Calculated properties

Task: estimate the r2SCAN+rVV10 result for a freestanding (112)-oriented tetragonal HfO2 (P42/nmc) thin film with a thickness of 8 cation layers (indexing cell 3.6 Å × 3.6 Å × 5.2 Å, HCl uptake of 3 per 36 Å² per side) (remark: not checked against measurements; it may have no barrier to the lower form; sensitive to the arrangement of H; only metastable; the k-mesh can miss a band edge).
Answer: ionization potential (IP) at the face with the higher vacuum level 8.09 eV, ionization energy of the surface with the lower vacuum level 7.93 eV, electron affinity (EA) at the higher-vacuum-level face 4.02 eV and EEA on the low-vacuum-level side of the slab 3.86 eV

Q: What does HSE06 give for the Cu-C pair (Cu(i)–C(O)) in α-quartz SiO2 (most stable geometry for each charge state) (remark: the spin is unsure; the supercell may bias an open shell's anisotropy; not checked against measurements)?
A: The strain derivative of the defect formation energy, dE_f/dε, for biaxial tension in the (001) plane, q = +1, EF at the VBM is -78 meV/%, the dE_f/dε for uniaxial stress ∥ [100] (ε > 0 in tension, q = +1, EF = E_VBM, min. over orientations) is -61 meV/% and the maximum strain derivative of the defect formation energy over orientations, uniaxial tension along [100], charge state +1, Fermi level at the VBM is -21 meV/%.

Q: What does DD-PBE0 on HSE06 geometries give for the Sn-Au pair (SnSi–AuSi) in Si (charge 0, spin 1/2, about Cs symmetry, nucleus: Sn with 3 Si at 2.54 to 2.55 Å and 1 Au at 2.67 Å, part of the defect, 3.83 Å from the atom with the most spin)?
A: The site spin magnetisation (Voronoi-cell integration) is 0.007 electrons.

Q: What does PBEsol on rescaled r2SCAN geometries give for a substrate-free layer, 1.32 nm thick, parallel to the (101) plane of tetragonal Pt2Si (I4/mmm, No. 139) (12 atomic layers thick, Pt surface and Si subsurface layers on each side, 0.82 Å apart before relaxation) (remark: not checked against measurements)?
A: The energy per atom relative to the bulk crystal at 0 K is 0.220 eV atom⁻¹ and the energy relative to bulk, normalised to the nominal surface area (T = 0 K) is 1.51 J/m^2.

Q: What does r2SCAN on HSE06 geometries give for the Si-Hf pair (SiGe–HfGe) in α-quartz GeO2 (P3121, No. 152) (charge +1, spin 1/2, about C1 symmetry, nucleus: O with 1 Si at 1.69 Å and 1 Hf at 2.10 Å, with the most spin) (remark: HSE06, which gave the structure, may spread the hole too far)?
A: The ¹⁷O CQ is -8.68 MHz and the site spin magnetisation (Voronoi-cell integration) is 0.573 electrons.

Q: What does TASK on r2SCAN+rVV10 geometries give for a shorted capacitor of polar (Pca21) ZrO2 (111) between Ru(0001) electrodes (6 cation planes thick, hcp Ru strained to fit the film, abrupt single-domain model, polarization counted from cubic fluorite, with 1 O added for each outermost cation at its top interface, polarized toward the top interface) (remark: not checked against measurements)?
A: The n-type Schottky barrier shift at the top interface with respect to the stoichiometric case is 0.39 eV.

Task: estimate the HSE06 ΔSCF on r2SCAN+rVV10 geometries result for a B atom (bonded to 3 Cl, and to O of the surface) of intact adsorbed BCl3 on Si0.5Ge0.5(100), with OH on each dimer's Si and H on its Ge, on alternate sides of the row (coverage 0.82 per nm²) (remark: not checked against measurements; one random arrangement of the alloy).
Answer: ΔBE(B 1s) vs. gas-phase BCl3 (reference B bonded to 3 Cl) -2.19 eV

Q: What does HSE06 give for Sr on the Ga site (SrGa) in β-Ga2O3 (C2/m, No. 12) (charge +1, spin 1, on the Ga site with 6 O at a mean 2.00 Å, about Cs symmetry, nucleus: Ga with 6 O at 1.93 to 2.07 Å, 2.07 Å from the atom with the most spin, mean of 2 alike) (remark: a lower, rearranged state exists; the isotropic part lacks core polarization)?
A: The ⁶⁹Ga principal hyperfine coupling constant (smallest in magnitude) is -16.5 MHz, the intermediate-magnitude principal value of the ⁶⁹Ga hyperfine tensor is -17.2 MHz and the ⁶⁹Ga principal hyperfine coupling constant (largest in magnitude) is -17.5 MHz.